Computed values

[r2SCAN meta-GGA] Ba2MgRhO6 (Fm-3m): calculated Eg = 0.3 eV
[r2SCAN+rVV10 shifted to the HSE06 gap] Cu2Mo(NH3)4(CN)8 (Fdd2): long-wavelength index of refraction = 1.73, ε∞ = 3.01, index of refraction n for 589 nm light = 1.77, birefringence in the long-wavelength limit = 0.039, optical birefringence at 589 nm = 0.041, Abbe number = 24